formula, symmetry, system, method, surface energy γ [J/m^2]
Al2GaP2As, P3m1, "(11-20) surface, 5.9 Å film", PET-OMat-S+D3(BJ) (machine-learned potential), 1.06